{"formula": "dried a-SiO2 with strained, exposed Si atoms and 1.4 free OH groups per nm²", "case": "Hf atom (bonded to 2 H and 12 C) of intact adsorbed HfCp2Me2, coverage 0.69 per nm²", "xc": "r²SCAN+rVV10", "remark": "one small patch, and a learned potential made the glass; the surface is metastable, as it has a lower form; partly dissociated, with a bond stretched by over 18%; at best metastable, as a reacted form is lower", "minimum bond distance r_min(Hf–H) [angstrom]": 2.16, "max. Hf-H bond distance [angstrom]": 2.31, "minimum bond distance r_min(Hf–C) [angstrom]": 2.24, "max. Hf-C bond distance [angstrom]": 2.52, "vertical distance above the highest heavy atom of the adsorbate-free surface [angstrom]": 2.3}